First-principles data

When the reaction [C2H3O2]* + Mo(C6H6)2 → [C2H3O2]Mo(C6H6)* + C6H6 at a full inhibitor layer of acetic acid (bound by AcOH + OH* → C2H3O2* + H2O; 3.4 per nm²) on a-SiO2 with an OH site density of 4.1 sites/nm² (1.45 nm² cell, gas at 10 Pa) is calculated with transition-state theory on HSE06-D3(BJ)//r2SCAN+rVV10 (remark: not checked against measurements; a structure isn't fully relaxed; from a constrained structure, not a true saddle; one patch of a glass that a learned potential made; the slab has a lower form; with estimated vibrations), the log10 of the reactive sticking coefficient at 250 °C is -19.2. When a Zr atom (bonded to 4 Cl, and to 2 O of the surface) of intact adsorbed ZrCl4 on InGaZnO4 (amorphous, 6.9 surface OH per nm²) (coverage 0.86 per nm²) is calculated with HSE06 ΔSCF on r2SCAN+rVV10 geometries (remark: not checked against measurements; one small patch, and a learned potential made the glass; the surface is metastable, as it has a lower form; a bond of the surface opens; less sure for a transition metal in a compound), the Zr 3d5/2 chemical shift referenced to the zirconium atom bonded to 4 Cl in the free ZrCl4 molecule is -2.80 eV. We ran ωB97M-V/SMD//B3LYP-D4 on the wet-etch step in which HCl in water breaks the Zr-O bond of the ZrO2 cluster model Zr(OH)2F-OZr(OH)3 (3 further explicit waters, etchant at 1 mol/L, its parts already together, a path on which the metal first binds the new group) (remark: this method missed its lab check; the change with temperature is unreliable; the metal has fewer neighbors than in many solids, so may react far more easily than its film; the metal may hold too few waters; ωB97M-V's barriers on metals are below measured ones; forms with a further bridge, which can be much lower, were left out) and found that its Gibbs free energy barrier at 80 °C (largest rise from the reactants or any preceding minimum) is 54.4 kJ/mol and its decadic logarithm of the Eyring–Polanyi rate per bond in s⁻¹ at 80 °C with the pre-formed etchant complex at 1 mol dm⁻³ is 4.8. When the product complex of the gas-phase ligand exchange IrF6 + AlH3 → IrHF5 + AlH2F (quartet) is calculated with ωB97X-D3(BJ) (remark: a structure keeps a stray imaginary mode), the fragment spin population of reactant 1 is 2.05. When the dissociation of adsorbed NH into adsorbed H and N on Co/Si-terminated CoSi(100) is calculated with rev-vdW-DF2, the N–H distance in the transition state, breaking bond is 1.54 Å, the magnitude of the imaginary frequency at the transition state in the rigid-slab approximation is 1056 cm^-1, the q_ads(TS), net Bader charge is -1.68 e and the zero-point energy correction to the forward activation energy is -0.17 eV. When the 180° domain wall on (010) in polar orthorhombic (Pca21) Hf0.375Zr0.625O2 (with the tetragonal pattern reversed and the polar layers in register, which is locally Pbca, one random arrangement of 168 sites) is calculated with r2SCAN+rVV10, the a (single domain) is 5.255 Å, the lattice constant b (of a single domain) is 5.045 Å and the c-axis lattice constant of the single-domain state is 5.068 Å. When Sn(NMe2)4 adsorbed on a free sheet of graphene (coverage 0.77 per nm², intact) is calculated with r2SCAN+rVV10 (remark: not checked against measurements), the E_slab+ads − E_slab − E_ads,free is -0.70 eV. We ran hybrid DFT (HSE06) on Cl on N's site in wurtzite AlN in P63mc (charge +2) and found that its distance between Cl and its 3 nearest Al neighbours is 2.26 Å, its force constant k of the Cl–Al stretch (3 nearest Al atoms) is 5.3 eV/Å², its interatomic distance r(Cl–Al) to the 4th closest Al atom is 2.44 Å and its bond-stretching force constant k between Cl and its 4th closest Al atom is 1.5 eV/Å². When an O atom (neighbours Ga at 1.89 Å (which has 5 O), Ga at 1.92 Å (5 O), In at 2.13 Å (5 O); 2.59 Å from the defect) at an O vacancy holding one H (charge +1; as H on metal; the missing O was bonded to 3 In and 1 Ga; nearest metals Ga at 2.1 Å, In at 2.2 Å, In at 2.3 Å, In at 2.6 Å and Zn at 3.6 Å) in a-InGaZnO (In:Ga:Zn = 3:2:1) is calculated with r2SCAN ΔSCF (remark: not checked against measurements; a learned potential made the glass; without the cell's charged background, about 0.2 eV higher per unit of positive charge), the oxygen 1s core-level binding energy minus its mean value in the film without defects is -0.19 eV. When the gas-phase dissociative ionization e⁻ + Si(OtBu) → Si + OtBu⁺ (rearranged) + 2 e⁻ is calculated with B2GP-PLYP-D3(BJ)//ωB97X-D3(BJ) (remark: not checked against measurements), the thermochemical onset at 0 K is 10.45 eV. When an ordered monolayer of the alkyne C14H26 (R-C≡CH → RCC* + ½ H2, R = dodecyl) on clean Cu(100) (3.94 molecules per nm², 1 per cell) is calculated with r2SCAN+rVV10 on rev-vdW-DF2 geometries (remark: not checked against measurements), the per-molecule reaction energy ΔEr (from the uncoated surface and gaseous reactant, ΔEr < 0 favorable) is -2.40 eV and the substrate work function before coating is 4.69 eV. When gaseous SbH2(tBu) (name: (tert-butyl)dihydridoantimony) is calculated with B2GP-PLYP-D3(BJ)//ωB97X-D3(BJ) (remark: not checked against measurements), the vertical ionization potential is 8.64 eV and the adiabatic ionization energy is 8.15 eV. We ran ωB97M-V//ωB97X-D3(BJ) on the gas-phase ion-pair formation e⁻ + MoCp2F2 → MoCp2F⁺ + F⁻ + e⁻ (remark: not checked against measurements) and found that its thermochemical onset at 0 K is 6.65 eV. When the reaction C2H2(g) → C2H2* (addition to dangling bonds; one C atom bonds to each site) at neighbouring atoms of two dimers in one row (bare Ge and bare Ge) on clean Si(001)-2×1 (2.36 nm² cell) is calculated with r2SCAN+rVV10 (remark: this method missed its lab check on barriers; a state with two lone dangling bonds may have a lower, spin-polarized form), the Ea (relative to the adsorbed state) is 0.22 eV, the TS energy vs. separated reactants is -0.35 eV and the reverse barrier is 1.69 eV. When 3C-SiC (F-43m) with Sb on 6.25% of the C sites (3.0×10²¹ cm⁻³) (periodic array of neutral dopants, at the undoped r2SCAN lattice, no spin-orbit coupling) is calculated with DFT (r2SCAN) (remark: not checked against measurements), the Fermi energy above the conduction band edge for jellium doping of the pure host to the same electron density is 0.963 eV. We ran ωB97M-V//ωB97X-D3(BJ) on the reactant complex of the gas-phase reaction Al(CH3CH(CH3)O)(CH3)2 + Si(CH3)(OSiH3)3 → Al(CH3)3 + Si(OSiH3)3(OCH(CH3)2) (singlet; second reactant: a molecular model of a methyl; surface modeled: a low-k organosilicate) (remark: not checked against measurements) and found that its enthalpy relative to the separated reactants at 298 K is -92.3 kJ/mol. When the surface reaction CHCHCHCHC_ads → CCHCHCHC_ads + H_ads on single-crystal Ir(111) is calculated with rev-vdW-DF2 (remark: this method missed its lab check), the reaction barrier measured from the adsorbed reactant is 0.52 eV. We ran transition-state theory on RPBE with PBEsol's prefactor on a single Mo adatom on two layers of pseudomorphic Rh on Ru(0001) (remark: not checked against measurements; the added element's arrangement is assumed) and found that its jump rate per path along the easiest diffusion direction at 25 °C is 16000 s⁻¹, its jump rate per path along the easiest diffusion direction at 100 °C is 770000 s⁻¹, its jump rate per path along the easiest diffusion direction at 250 °C is 6.3e+07 s⁻¹ and its jump rate per path along the easiest diffusion direction at 400 °C is 7.3e+08 s⁻¹. We ran HSE06 (partly with r2SCAN force constants) + T-matrix on an O substitutional on As (O_As) in indium arsenide (charge +1) (remark: not checked against measurements; the defect's scattering is probably a little low; a weak resonance can come from the cell's size) and found that its phonon frequency at the scattering resonance is 0.97 THz. When the reaction MoF6 → MoF4* + F* + F* (in which further bonds part too) on clean Mo(110) (1.12 nm² cell) is calculated with r2SCAN+rVV10, the Bader charge of the reacting F atom at the transition state is -0.71 e. We ran r2SCAN+rVV10 on the band of the symmetric C-H stretch of CH3 bonded to C (one mode per cell) at the reacting site after the step Si-H* + Si(nPr)(OMe)3 → Si-Si(nPr)(OMe)2* + MeOH on Si(100)-(2×1), with one H on each dimer atom (1.2 nm² cell) (remark: the product may have lower forms) and found that its band position (harmonic approximation) is 3010 cm^-1, its anharmonic wavenumber ν̃_anh (Morse approximation) is 2881 cm^-1 and its harmonic band position after H → D exchange is 2162 cm^-1. When the aqueous species NbO(O2)2(OH)²⁻ (roughly pentagonal pyramidal, singlet, ligand bound by 4 O; ligand, in any protonation state: peroxide) is calculated with B3LYP-D4/C-PCM with no outer waters, the minimum Nb–O_ligand bond length is 2.017 Å, the longest bond length from Nb to the ligand's O is 2.026 Å, the Nb–oxo bond length is 1.766 Å and the Nb–O(hydroxo) bond length is 2.042 Å. We ran DFT-PBEsol on W_4 on NH-terminated TiN(111), NH filling every site of the next N layer (lowest form found, unreacted with the surface) (remark: the same calculation in r2SCAN+rVV10 missed its lab check; a larger cell may hold a lower, longer shape; rests on an intact structure that is metastable against reacting with the surface; an idealized termination) and found that its cluster binding energy per atom vs. separated adatoms on the surface (positive = bound) is 1.00 eV, its energy required to detach a single atom from the cluster onto the bare surface as an isolated adatom is 2.59 eV, its formation energy per atom with respect to bulk metal is 2.67 eV, its Eb = (E_slab + n E_atom − E_cluster/slab)/n is 6.48 eV and its fragmentation energy into adsorbed clusters of 2 and 2 atoms is 2.64 eV. We ran r2SCAN+rVV10 on rescaled rev-vdW-DF2 geometries on one Br atom filling a single Al vacancy 4.3 Å beneath the Al/Rh-terminated (110) facet of RhAl (remark: the same calculation in rev-vdW-DF2 missed its lab check on pure metals) and found that its substitution energy ΔE_sub (Br source: HBr gas minus 0.5 H2, Al sink: solid Al) is 6.75 eV. When O_Sc in Al3Sc(111) (Al/Sc-terminated, site depth 0.2 Å) (O relaxes off the site) is calculated with rev-vdW-DF2 (remark: metastable, as a structure with a displaced host atom lies lower), the Δz of O from the topmost clean-surface atoms (positive outward) is -0.27 Å, the Δr(O) relative to the lattice site is 1.87 Å, the shortest O–Al distance is 1.81 Å, the AIM atomic charge q_O is -1.76 e and the largest shift in a host atom's position is 0.37 Å. We ran optB88-vdW//rev-vdW-DF2 on the (211) surface plane of niobium trialuminide in I4/mmm (outer planes as cut: Al/Al/Nb/Al at depths of 0.0/0.4/0.8/1.3 Å, axes: 3.8 × 3.8 × 8.6 Å) (remark: not checked against measurements) and found that its specific surface energy (at mid-range chemical potentials) is 2.1 J/m^2. When atomic Cl adsorbed on chlorinated rutile TiO2(110), with 2.6 terminal Cl and 2.6 bridging Cl per nm² (coverage 0.87 per nm²) is calculated with RPBE-D3//r2SCAN+rVV10 (remark: not checked against measurements; depends on the slab's thickness; a bond of the surface opens), the E_slab+ads − E_slab − E_ads,free is -0.99 eV and the adsorption energy E_ads, with ½ E(Cl2) as the adsorbate reference is 0.30 eV. When single Ag atom on unsupported 1H-phase MoS2 monolayer with one substitutional O at an upper-face S site (where it lands from below) is calculated with r2SCAN+rVV10, the Bader effective charge of Ag, positive for electron loss is 0.29 e, the Hirshfeld atomic spin moment, Ag is 0.42 μB, the total magnetic moment is 1 μB and the shortest Ag-S distance is 2.69 Å. When the gas-phase dissociative electron attachment e⁻ + ZrCl2(NMe2)2 → ZrCl2(NMe2)⁻ + NMe2 is calculated with PBE0-D3(BJ)//ωB97X-D3(BJ) (remark: not checked against measurements), the thermochemical onset at 0 K is 3.02 eV. When Cl⁻ formation via the gas-phase ion-pair process GeCl + e → Cl⁻ + Ge⁺ + e is calculated with B2GP-PLYP-D3(BJ)//ωB97X-D3(BJ) (remark: not checked against measurements), the thermochemical onset at 0 K is 8.24 eV. When Ge–H bond cleavage in the germanium cluster model GeH(GeH3)F-H by OH⁻ in aqueous solution (3 further explicit waters, etchant at 1 mol/L, associative path) is calculated with r2SCAN-D4/SMD//B3LYP-D4 (remark: this method missed its lab check; in ωB97M-V/SMD it lies below a neighboring minimum, so is no barrier from that side), the G_rel of the 3rd TS (H transfer, T = 25 °C, zero at separated reactants) is 74.6 kJ/mol. We ran DFT-PBEsol on gallium nitride in P6_3mc (wurtzite structure, in shear on (0001) along [1-100], other stresses relaxed) and found that its Cauchy shear stress at 1.4% shear strain is 1.28 GPa, its Cauchy shear stress at 3.5% shear strain is 3.18 GPa, its Cauchy shear stress at 7% shear strain is 6.25 GPa, its Cauchy shear stress at 10.5% shear strain is 9.13 GPa, its Cauchy shear stress at 14% shear strain is 11.7 GPa and its Cauchy shear stress at 17.5% shear strain is 14.1 GPa.